Calculated properties

compound  space group  system  method  remark  result  observed
Zn$_2$CaP$_2$  #164  -  revTPSS  -  hole effective mass m$_h$* harmonically averaged over directions 0.227 m_e  -
MgLiAs  #216  -  LDA  -  hole effective mass m$_h$* harmonically averaged over directions 0.268 m_e  -
Li3As  P63/mmc  +3% uniaxial strain along [0001], other dimensions held  GGA-PBEsol  -  energy difference ΔE with respect to the unstrained lattice 3.840 meV per atom; uniaxial stress σ (positive in tension) 2.466 GPa  -
inverse perovskite barium lithium fluoride  -  at 2 GPa  PET-OMat-S (machine-learned potential)  -  average lattice thermal conductivity at room temperature 2.765 W/m-K; average lattice thermal conductivity of the isotopically pure crystal at room temperature 2.779 W/m-K  -
α-tungsten monocarbide  -  ε$_{biax}$ = +2% in the (0001) plane  r²SCAN  -  c-axis resistivity–mean free path product 37.20 10⁻¹⁶ Ω m²; energy difference ΔE with respect to the unstrained lattice 22.89 meV per atom; average in-plane stress (tensile positive) 16.80 GPa  -
NbHfN$_2$  #187  -  r²SCAN  -  ΔE$_f$ -1.40 eV per atom  -
tetragonal diplatinum silicide  -  at 3 GPa  GGA-PBEsol  without LO-TO splitting  ω$_{max}$(Γ) 351 cm^-1  -
ZrNbC  R3m  -  LDA  -  cell volume per atom 14.9 A^3/atom  -
V$_3$N  #182  -  r²SCAN  -  calculated energy band gap 0.00 eV  V3N (phase not stated): band gap = 0 eV (metallic, no gap)
Na$_4$IF$_3$  #221  -  PET-OMAD-S (machine-learned potential)  doubtful: the cell and its end members may not have kept one structure  mixing enthalpy with respect to Fm$\bar{3}$m NaI and Fm$\bar{3}$m NaF 333.1 meV per atom  -
SrCdO2  P4/mmm  -  PET-OMAD-S (machine-learned potential)  -  mixing enthalpy with respect to Fm$\bar{3}$m CdO and Fm$\bar{3}$m SrO 35.75 meV per atom  -
Ga$_2$Y  #191  at 2 GPa  r²SCAN  -  N(E) within ~0.2 eV of E$_F$ 0.352 states/eV per atom; avg. Fermi velocity v$_F$ 6.904 10⁵ m/s; directionally averaged bare plasma frequency 4.855 eV; basal-plane Drude plasma energy ħω_p 5.116 eV; Drude plasma energy ħω_p along the c axis 4.287 eV; (ρλ)_avg over directions 15.26 10⁻¹⁶ Ω m²  -
Sr$_4$TeS$_3$  #221  -  LDA  -  static dielectric constant 13.7  -
α-germanium monotelluride  -  -  revPBE  -  hole effective mass m$_h$* harmonically averaged over directions 0.224 m_e  hole mass = 0.3 m_e (2e+20 carriers per cm³, density-of-states)
Zn$_3$Li  #194  -  PET-OMAD-S (machine-learned potential)  -  compression modulus 66 GPa  -
zinc-blende GaP  F-43m  -  r²SCAN  -  average electron effective mass 0.30 m_e  electron mass = 0.25 m_e (n-type, cyclotron mass, B along [100], pulsed-field cyclotron resonance)